Computed values

crystal	space group	system	method	result
trigonal WMoSe₃Te	P3m1	biaxially strained by +2% in the (0001) plane, cell otherwise fixed	PET-MAD-S 1.6+D3(BJ) (machine-learned potential)	energy difference ΔE with respect to the unstrained lattice 9.784 meV atom⁻¹; half-trace of the in-plane stress tensor (compression negative) 3.495 GPa
trigonal ordered Cd₀.₅Hg₀.₅Se	P3m1	-3% equibiaxial strain in (112̄0)	PBE+D3	mean atomic volume 28.7 Å3/atom
tetragonal CaCu₂P₂	I4/mmm	-	DFT (PBE)	mean atomic volume 16.0 Å3/atom
monoclinic SnGeSi₄O₁₂	C2	biaxially strained by -2.4% in the (001) plane, cell otherwise fixed	HSE06@PBE	calculated band gap 5.63 eV